Calculated properties

Calculations on silicon at the lanthanum position complexed with hydrogen at an interstitial site (Si(La)–H(i)) in A-La2O3 (charge +1, spin 1/2, about C1 symmetry, nucleus: La with 7 O at 2.33 to 2.80 Å and 1 H at 2.79 Å, with the most spin) with r2SCAN on HSE06 geometries (remark: hardly checked against measurements for such a metal; this charge is never the stable one; probably depends on the cell's size; the orbital term is left out, and may be large; the isotropic part lacks core polarization) yield an isotropic hyperfine constant a_iso of ¹³⁹La of 71.7 MHz and an axial component T of the ¹³⁹La A-tensor (A∥ = a_iso + 2T) of 11.7 MHz.